formula & case & theory & remark & result \\
\hline
InGaZnO4 in a low-density amorphous state at 5.24 g/cm³ & In atom (neighbours O at 2.09, 2.12, 2.20, 2.22 and 2.44 Å; nearest metal In at 3.17 Å; 4.61 Å from the defect) at an O vacancy holding one H (charge 0; as H on metal; the missing O was bonded to 2 Ga and 1 Zn; nearest metals Zn at 1.8 Å, Ga at 2.0 Å, Ga at 2.8 Å, Ga at 3.7 Å and Ga at 4.0 Å) & LAK on r2SCAN geometries & a learned potential made the glass; this form is never the stable one in HSE06 & s-channel spin population in the atom's projector augmented-wave sphere 0.001 electrons; α minus β p-electron population in the atom's PAW sphere 0.000 electrons; net spin of d character in the atom's projector augmented-wave sphere 0.000 electrons \\
amorphous In-Ga-Zn-O (In:Ga:Zn = 1:3:6) & H atom (neighbours Zn at 1.56 Å (which has 3 O), Zn at 1.75 Å (2 O); nearest O at 2.81 and 2.85 Å) at an O vacancy holding one H (charge 0; as H on metal; the missing O was bonded to 1 Ga and 3 Zn; nearest metals Zn at 1.5 Å, Zn at 1.9 Å, Zn at 2.3 Å, Ga at 2.5 Å and In at 3.6 Å) & DFT-r2SCAN & a learned potential made the glass; it may ionize in a larger cell; this form is never the stable one in HSE06 & s-channel spin population in the atom's projector augmented-wave sphere 0.015 electrons \\
amorphous In-Ga-Zn-O (In:Ga:Zn = 1:1:4) & Zn atom (neighbours O at 1.91, 2.03 and 2.04 Å; H at 1.73 Å; nearest metal In at 3.13 Å; 1.58 Å from the defect) at an O vacancy holding one H (charge 0; as H on metal; the missing O was bonded to 1 In and 2 Zn; nearest metals Zn at 1.6 Å, In at 2.1 Å, In at 2.5 Å, Ga at 3.0 Å and Zn at 3.0 Å) & HSE06 on r2SCAN geometries & a learned potential made the glass; this form is never the stable one in HSE06 & s-channel spin population in the atom's projector augmented-wave sphere -0.002 electrons; α minus β p-electron population in the atom's PAW sphere 0.003 electrons; net spin of d character in the atom's projector augmented-wave sphere 0.006 electrons \\
amorphous In-Ga-Zn oxide (In:Ga:Zn = 10:1:1) & In atom (neighbours O at 2.05, 2.20 and 2.20 Å; nearest metal Zn at 2.90 Å; 2.78 Å from the defect) with the most spin in its sphere at an O vacancy holding one H (charge 0; as H on metal; the missing O was bonded to 3 In and 1 Ga; nearest metals Ga at 1.8 Å, In at 2.3 Å, In at 2.5 Å, In at 2.8 Å and In at 3.5 Å) & DFT-r2SCAN & a learned potential made the glass; it may ionize in a larger cell; this form is never the stable one in HSE06 & s-channel spin population in the atom's projector augmented-wave sphere 0.209 electrons; α minus β p-electron population in the atom's PAW sphere 0.092 electrons; net spin of d character in the atom's projector augmented-wave sphere -0.001 electrons \\
amorphous Ga-Zn oxide (Ga:Zn = 1:1) & H atom (neighbours Ga at 1.66 Å (which has 3 O), Ga at 1.83 Å (3 O); nearest O at 2.61 and 2.65 Å) at an O vacancy holding one H (charge 0; as H on metal; the missing O was bonded to 3 Ga; nearest metals Ga at 1.6 Å, Ga at 2.0 Å, Ga at 2.1 Å, Zn at 3.2 Å and Zn at 3.3 Å) & DFT-r2SCAN & a learned potential made the glass; it may ionize in a larger cell; this form is never the stable one in HSE06 & s-channel spin population in the atom's projector augmented-wave sphere 0.030 electrons \\
amorphous In-Ga-O with In:Ga = 1:2 & Ga atom (neighbours O at 1.85, 1.85, 1.87 and 1.90 Å; nearest metal In at 2.97 Å; 3.08 Å from the defect) at an O vacancy holding one H (charge 0; as H on metal; the missing O was bonded to 3 Ga; nearest metals Ga at 1.6 Å, Ga at 2.2 Å, Ga at 2.6 Å, Ga at 2.8 Å and Ga at 3.1 Å) & DFT-r2SCAN & a learned potential made the glass; this form is never the stable one in HSE06 & s-channel spin population in the atom's projector augmented-wave sphere 0.001 electrons; α minus β p-electron population in the atom's PAW sphere 0.001 electrons; net spin of d character in the atom's projector augmented-wave sphere 0.001 electrons \\
amorphous Ga-Zn-O with Ga:Zn = 1:5 & Ga atom (neighbours O at 1.85, 1.86 and 1.88 Å; nearest metal Zn at 2.89 Å; 1.75 Å from the defect) with the most spin in its sphere at an O vacancy with one H 2.4 Å away (charge 0; as H on metal; the missing O was bonded to 1 Ga and 3 Zn; the metals nearest to the vacant site are Ga at 1.7 Å, Zn at 2.1 Å, Zn at 2.1 Å, Zn at 2.5 Å and Ga at 3.2 Å) & DFT-r2SCAN & a learned potential made the glass; this form is never the stable one in HSE06 & s-channel spin population in the atom's projector augmented-wave sphere 0.112 electrons; α minus β p-electron population in the atom's PAW sphere 0.117 electrons; net spin of d character in the atom's projector augmented-wave sphere 0.004 electrons \\
amorphous In-Ga-Zn-O (In:Ga:Zn = 4:2:3) & O atom (neighbours Ga at 1.86 Å (which has 3 O), Zn at 2.04 Å (4 O), In at 2.21 Å (5 O), In at 2.29 Å (6 O); 3.42 Å from the defect) at an O vacancy holding one H (charge 0; as H on metal; the missing O was bonded to 1 In, 1 Ga and 2 Zn; nearest metals Zn at 1.8 Å, Ga at 1.9 Å, Zn at 2.1 Å, In at 2.6 Å and Zn at 3.3 Å) & LAK on r2SCAN geometries & a learned potential made the glass; it may ionize in a larger cell; this form is never the stable one in HSE06 & s-channel spin population in the atom's projector augmented-wave sphere 0.010 electrons; α minus β p-electron population in the atom's PAW sphere 0.042 electrons \\
amorphous In-Ga-Zn oxide (In:Ga:Zn = 1:4:1) & O atom (neighbours Ga at 1.87 Å (which has 4 O), Ga at 1.92 Å (4 O), Ga at 1.93 Å (3 O); 2.7 Å from the defect) at an O vacancy holding one H (charge 0; as H on metal; the missing O was bonded to 1 In and 2 Ga; nearest metals Ga at 1.7 Å, In at 2.2 Å, Ga at 2.9 Å, Ga at 3.2 Å and Ga at 3.6 Å) & DFT-r2SCAN & a learned potential made the glass; it may ionize in a larger cell; this form is never the stable one in HSE06 & s-channel spin population in the atom's projector augmented-wave sphere 0.016 electrons; α minus β p-electron population in the atom's PAW sphere 0.067 electrons \\
amorphous In-Ga-Zn-O (In:Ga:Zn = 3:2:1) & Zn atom (neighbours O at 1.87, 1.91 and 2.06 Å; nearest metal Ga at 2.66 Å; 1.68 Å from the defect) at an O vacancy with one H 3.4 Å away (charge 0; as H on metal; the missing O was bonded to 1 Ga and 3 Zn; the metals nearest to the vacant site are Zn at 1.7 Å, Ga at 1.8 Å, Zn at 2.0 Å, In at 3.2 Å and Ga at 3.5 Å) & HSE06 on r2SCAN geometries & a learned potential made the glass; this form is never the stable one in HSE06 & s-channel spin population in the atom's projector augmented-wave sphere 0.036 electrons; α minus β p-electron population in the atom's PAW sphere 0.050 electrons; net spin of d character in the atom's projector augmented-wave sphere 0.018 electrons \\
amorphous In-Zn-O with In:Zn = 1:2 & Zn atom (neighbours O at 1.93, 1.96 and 2.00 Å; nearest metal Zn at 2.86 Å; 1.95 Å from the defect) at an O vacancy with one H 3.9 Å away (charge 0; as H on metal; the missing O was bonded to 1 In and 3 Zn; the metals nearest to the vacant site are In at 1.9 Å, Zn at 1.9 Å, In at 2.4 Å, In at 2.6 Å and Zn at 3.2 Å) & DFT-r2SCAN & a learned potential made the glass; it may ionize in a larger cell; this form is never the stable one in HSE06 & s-channel spin population in the atom's projector augmented-wave sphere 0.047 electrons; α minus β p-electron population in the atom's PAW sphere 0.043 electrons; net spin of d character in the atom's projector augmented-wave sphere 0.001 electrons \\
amorphous Ga-Zn-O with Ga:Zn = 2:1 & Zn atom (neighbours O at 1.90, 2.01, 2.06 and 2.11 Å; nearest metal Ga at 2.73 Å; 2.24 Å from the defect) at an O vacancy (charge +1; the missing O was bonded to 2 Ga and 1 Zn; nearest metals Ga at 1.9 Å, Zn at 2.2 Å, Ga at 2.7 Å, Ga at 3.1 Å and Ga at 3.3 Å) & LAK on r2SCAN geometries & a learned potential made the glass; this form is never the stable one in HSE06 & s-channel spin population in the atom's projector augmented-wave sphere 0.002 electrons; α minus β p-electron population in the atom's PAW sphere 0.002 electrons; net spin of d character in the atom's projector augmented-wave sphere 0.006 electrons \\